DFT results

When BaO₃Zn₂ (Immm, No. 71) is calculated with DFT-LDA, the transverse acoustic velocity v_T in polycrystalline form is 3.066 km s⁻¹ and the θ_D from the mean sound velocity is 437.3 K. We ran r2SCAN meta-GGA on Cd₆SSe₂Te₃ (Pmm2, No. 25) and found that its transverse acoustic velocity v_T in polycrystalline form is 1.632 km s⁻¹ and its θ_D from the mean sound velocity is 173.5 K. We ran GGA-PBEsol on Fe₂Ni₃PtV₂ (I4mm, No. 107) (constrained to the Mn₂Fe₂PtNi₃ lattice) and found that its transverse acoustic velocity v_T in polycrystalline form is 3.299 km s⁻¹ and its θ_D from the mean sound velocity is 488.4 K. We ran r2SCAN meta-GGA on GdRbSSe (P2/m, No. 10) and found that its transverse acoustic velocity v_T in polycrystalline form is 2.275 km s⁻¹ and its θ_D from the mean sound velocity is 242.4 K.